DFT results

We ran hybrid DFT (HSE06) on Ru in an interstitial position in sapphire (Al₂O₃) (net spin 2 μB at charge 0 and 1 μB at charge -1) (remark: the spin is unsure; a lower electronic state was found; one charge is never the lowest (negative U); one vibration describes it poorly; such values missed their lab check) and found that its S_HR in charge state 0, from the geometry of charge state -1 is 84, its effective phonon energy ħΩ in charge state 0, along the 0/-1 configuration coordinate is 25 meV, its effective phonon energy ħΩ in charge state -1, along the 0/-1 configuration coordinate is 28 meV and its luminescence band width at 0 K for capture of a hole by the defect with charge -1 is 0.56 eV.
We ran BEEF-vdW on rev-vdW-DF2 geometries on an ordered monolayer of the silanetriol C11H24O3Si (O-H* + R-Si(OH)3 → O-Si(OH)2R* + H2O, R = undec-10-enyl) on α-quartz SiO2(0001) with 9.7 geminal silanols per nm² (remark: not checked against measurements; the silanes aren't cross-linked; a small difference, which magnifies errors; at one density or more, includes a rearrangement of the surface) and found that its reaction energy per additional molecule as coverage goes from 3.25 to 4.87 nm⁻² (negative if favourable) is -0.3 eV.
We ran LAK with a full core hole on r²SCAN geometries on an O atom (neighbours Ga at 1.93 Å (which has 4 O), Zn at 1.98 Å (5 O), Zn at 2.14 Å (4 O), In at 2.15 Å (6 O)) in amorphous InGaZnO₄ (defect-free, quenched sample 3, 1 eV broadening, energy scale calibrated to ZnO's measured peak) (remark: such values missed their lab check; a learned potential made the glass) and found that its O K-edge onset energy (σ = 0.25 Mb) is 532.40 eV, its O K-edge XAS centroid (528–548 eV) is 538.31 eV, its energy position of peak 1 of 3 in the O K-edge X-ray absorption near-edge structure is 534.4 eV, its photon energy of O K-edge absorption peak 2 of 3 is 539.3 eV and its position of the 3rd of 3 oxygen K-edge X-ray absorption peaks is 545.1 eV.
When atomic F adlayer on Mo(321) (1.11 nm² cell) is calculated with rev-vdW-DF2, the φ (coverage 17.1 nm⁻²) is 6.50 eV, the q_Bader per adsorbate (average, 17.1 nm⁻²) is -0.64 e, the φ (coverage 18.0 nm⁻²) is 6.65 eV and the q_Bader per adsorbate (average, 18.0 nm⁻²) is -0.63 e.
We ran PBE0-D3(BJ)//ωB97X-D3(BJ) on the gas-phase dissociative ionization e⁻ + CuCp(NCMe) → Cu(NCMe) + Cp⁺ + 2 e⁻ (NCMe: acetonitrile) (remark: not checked against measurements) and found that its thermochemical onset at 0 K is 11.57 eV.
When Ti(NMe2)4 adsorbed on bare Ir(111) (coverage 0.98 per nm², intact) is calculated with r²SCAN+rVV10, the distortion energy of the surface on adsorption is 0.88 eV, the adsorbate strain energy (distortion/interaction analysis) is 1.80 eV, the adsorbate-surface interaction energy relative to the deformed fragments is -6.28 eV and the nonlocal vdW term of the adsorption energy is -1.54 eV.
We ran DFT-PBEsol on random substitution of aluminum by copper in RhAl (space group Pm3̄m) (6.1 per 100 lattice sites, or 12% of the Al sites) and found that its root-mean-square displacement of atoms from their ideal lattice positions is 0.03 Å and its largest principal strain against the perfect crystal at equal volume (in any cell, uncertain by up to 2 points) is 0.1 %.
When the complex formed by a substitutional As impurity and a substitutional C impurity in Si-I (net spin 1 μB at charge 0 and 0 μB at charge -1) is calculated with DD-r²SCAN (remark: the pair isn't bound at some charges), the generalized coordinate change ΔQ, charge states 0/-1 is 1.06 amu^½ Å and the maximum atomic displacement between charge states 0 and -1 is 0.15 Å.
We ran optB88-vdW//r²SCAN+rVV10 on the reaction O-[C3H9Si]* + Hf(NMe2)4 → O-Hf(NMe2)3* + [C3H9Si]NMe2 (Hf(NMe2)4 = tetrakis(dimethylamido)hafnium) at a full inhibitor layer of methoxytrimethylsilane (bound by SiMe3(OMe) + H* → SiC3H9* + CH4O; 2.5 per nm²) on amorphous HfO₂ with 6.7 OH/nm² (1.19 nm² cell) (remark: not checked against measurements; one patch of a glass that a learned potential made; other bonds change too) and found that its energy of the adsorbed products relative to the separated reactants is -0.54 eV and its net reaction energy with reactants and products at infinite separation is -0.29 eV.
When N on O's site in amorphous In-Ga-Zn oxide (In:Ga:Zn = 5:1:3) is calculated with HISS (remark: a learned potential made the glass; not checked against measurements, and a related check on crystals missed; the sites that gave a value needn't be typical), the O vacancy filling energy standard deviation across sites (½N₂ as the source, initial charge 0, final charge -1, Fermi energy at the CBM) is 0.91 eV and the O vacancy filling energy standard deviation across sites (½N₂ as the source, initial charge +2, final charge -1, Fermi energy at the CBM) is 0.88 eV.
We ran rev-vdW-DF2 on CHCHC* dissociation into CHC* and CH* on the N/Ti-terminated TiN(100) surface and found that its C–C distance at the transition state (breaking bond) is 1.94 Å, its TS imaginary mode frequency with a frozen slab (absolute value) is 255 cm⁻¹, its transition-state net Bader charge of the adsorbate is -0.86 e and its zero-point energy contribution to the forward activation barrier is -0.06 eV.
We ran PBE0-D3(BJ)//ωB97X-D3(BJ) on the gas-phase dissociative ionization e⁻ + SiH2(NEt2)2 → SiH2(NEt2)⁺ + NEt2 + 2 e⁻ (remark: not checked against measurements) and found that its thermochemical onset at 0 K is 9.93 eV.